{"compound": "Ti5V2", "space_group": "I4/mmm", "method": "PET-OMat-S (machine-learned potential)", "lowest optical phonon at the zone centre (negative if imaginary) [cm⁻¹]": 58.19}
{"compound": "YCuGeS3", "space_group": "P2_1/m", "method": "SG4", "formation energy [eV per atom]": -1.0}
{"compound": "Pb4SSe2Te", "space_group": "C2/m", "system": "+0.75% biaxial strain in the (001) plane", "method": "r2SCAN", "energy relative to the unstrained cell [meV/atom]": 0.953, "mean in-plane stress, positive in tension [GPa]": 0.696}
{"compound": "VCo", "space_group": "Pm-3m", "system": "+3% uniaxial strain along [111], other dimensions held", "method": "r2SCAN", "computed band gap [eV]": 0.0}